Computed values

| crystal | space group | system | theory | d(N–Mo) at the defect [Å] |
|---|---|---|---|---|
| bixbyite In2O3 | Ia-3, no. 206 | (N_O–Mo_In) defect complex, C1 geometry, q = +2 | PBEsol at r2SCAN's lattice | 1.767 |